Computed values

* 4H-silicon carbide (P63mc), Ge-C pair (Ge(Si)–C(Si)), 4H polytype, charge 0, Cs symmetry, local vibrational mode: the highest of 4, mostly of atoms other than the defect's C, in a phonon gap: RPBE at r2SCAN's lattice (remark: its lab check passed, but had no case like this) harmonic wavenumber 717 cm-1
* clean Si(001)-2×1, band of the Si-H stretch of SiH3 bonded to Sn (one mode per cell) at the reacting site after the step SiH4(g) → SiH3* + H* (at the two atoms of one dimer (bare Si and bare Sn)), 2.4 nm² cell: rev-vdW-DF2 (remark: the product may have lower forms) harmonic wavenumber 2149 cm-1
* (2×1)-reconstructed Si0.5Ge0.5(100) surface with each dimer atom capped by a single H, band of the Ge-H stretch of GeH bonded to Ge and two Si (one mode per cell) at the reacting site after the step Si-H* + MoO2Cl2 → Si-MoO2Cl* + HCl, cell area 1.2 nm²: DFT-PBEsol (remark: one random arrangement of the alloy; the product may have lower forms) harmonic wavenumber 2026 cm-1
* amorphous SiO2 surface with 4.1 OH groups per nm², band of the O-H stretch of hydrogen-bonded OH bonded to Si (the lower in wavenumber of 2 such; one mode per cell) at the reacting site after the step O-SiHCl2* + H2O → O-SiHCl(OH)* + HCl (earlier: SiHCl3 binds at O-H and loses Cl as HCl), cell area 1.5 nm²: DFT-PBEsol (remark: such values missed their lab check in r2SCAN+rVV10; one small patch, and a learned potential made the glass; the product may have lower forms) harmonic wavenumber 2822 cm-1
* c-indium oxide, Si-N pair (Si(In)–N(O)), charge 0, C1 symmetry, local vibrational mode: the 3rd highest of 7 found about its light atoms: DFT (r2SCAN) (remark: its lab check passed, but had no case like this; the structure may be metastable in r2SCAN) harmonic wavenumber 710 cm-1, harmonic wavenumber (³⁰Si in place of ²⁸Si at the defect's Si) 705 cm-1, harmonic wavenumber (¹⁸O in place of ¹⁶O at a nearby O) 705 cm-1
* NH2/H-terminated AlN(10-10) (one NH2 on each surface Al, one H on each surface N), band of the wag of NH2 bonded to Al (3 modes per cell) at the reacting site after the step N-H* + MoO2Cl2 → N-MoO2Cl* + HCl, cell area 0.9 nm²: r2SCAN+rVV10 (remark: the product may have lower forms; less sure, as it couples to atoms that were held) harmonic wavenumber (intensity-weighted mean) 655 cm-1, harmonic wavenumber with D in place of H 498 cm-1
* β-Si3N4(0001) with 6.0 NH2/nm² and 6.0 NH/nm², band of the C-C stretch of CH3 bonded to C (mixed with the wag of CH2 bonded to C and Si; one mode per cell) at the reacting site after the step N-H* + Si(nPr)Cl3 → N-Si(nPr)Cl2* + HCl, cell area 1.5 nm²: rev-vdW-DF2 (remark: such values missed their lab check in r2SCAN+rVV10; the product may have lower forms) harmonic wavenumber 1023 cm-1
* carbon (Fd-3m), B-Al pair (B(C)–Al(C)), charge 0, C3v symmetry, local vibrational mode: the only one, 2-fold degenerate: RPBE at r2SCAN's lattice harmonic wavenumber 1369 cm-1
* hydroxylated (-111)-oriented monoclinic HfO2 surface with 2.3 × 10¹⁴ terminal and 2.3 × 10¹⁴ bridging OH per cm², band of the bend of OH bonded to two Hf (the higher in wavenumber of 2 such; 2 modes per cell) at the reacting site before the step O-H* + MoO2Cl2 → O-MoO2Cl* + HCl, cell area 1.3 nm²: r2SCAN+rVV10 (remark: such values missed their lab check in r2SCAN+rVV10) harmonic wavenumber (intensity-weighted mean) 1084 cm-1, harmonic wavenumber with D in place of H 786 cm-1
* alpha-alumina, Si-N pair (Si(Al)–N(O)), charge 0, C1 symmetry, local vibrational mode: the only one, mainly a stretch of Si-N: DFT (r2SCAN) (remark: its lab check passed, but had no case like this) harmonic wavenumber 968 cm-1, harmonic wavenumber (¹⁵N in place of ¹⁴N at the defect's N) 945 cm-1, harmonic wavenumber (³⁰Si in place of ²⁸Si at the defect's Si) 965 cm-1
* alpha-germanium, H-Sb pair (H(i)–Sb(Ge)), at the measured lattice, charge 0, C3v symmetry, local vibrational mode: the highest of 2, mainly a stretch of Ge-H: DFT-PBEsol (remark: the cell may be too small) harmonic wavenumber (64-site cell, one k-point) 1586 cm-1
* clean Ru(0001), band of the rock of CH3 bonded to N (the 3rd highest in wavenumber of 3 such; 2 modes per cell) at the reacting site before the step NMe2* + H* → HNMe2 (earlier: HNMe2 dissociates at a bond to H), cell area 1.0 nm²: r2SCAN+rVV10 (remark: such values missed their lab check in r2SCAN+rVV10) harmonic wavenumber (intensity-weighted mean) 1049 cm-1, harmonic wavenumber with D in place of H 816 cm-1
* gaseous HOBr, name: hypobromous acid: ωB97X-D3(BJ) harmonic wavenumber (mode 1 of 3 in ascending order) 691 cm-1, harmonic wavenumber (mode 2 of 3 in ascending order) 1206 cm-1, harmonic wavenumber (mode 3 of 3 in ascending order) 3834 cm-1
* gaseous HfS2⁻, doublet, anion of: hafnium disulfide: ωB97X-D3(BJ) harmonic wavenumber (mode 1 of 3 in ascending order) 110 cm-1, harmonic wavenumber (mode 2 of 3 in ascending order) 466 cm-1, harmonic wavenumber (mode 3 of 3 in ascending order) 479 cm-1
* IGZO (P2/m), Zn-N pair (Zn(Ga)–N(O)), Ga and Zn ordered in rows, charge +3, C1 symmetry, local vibrational mode: the 2nd highest of 3, an asymmetric O-N-O stretch: DFT (r2SCAN) (remark: its lab check passed, but had no case like this) harmonic wavenumber 915 cm-1, harmonic wavenumber (¹⁵N in place of ¹⁴N at the defect's N) 896 cm-1
* 2H-molybdenum disulfide (P63/mmc), H-H pair (H(i)–H(i)), 2H polytype, at the measured lattice, charge 0, Ci symmetry, local vibrational mode: the 3rd highest of 4, mainly a rattling of the whole H2 molecule: RPBE harmonic wavenumber 633 cm-1